Simulation summary

According to GGA-PBEsol, Te-site Br (Br_{Te}) in cobalt gold telluride Co₂AuTe₄ (I4₁/amd) (1 in 16) has a DOS within ~0.4 eV of E_F of 0.441 states/eV per atom.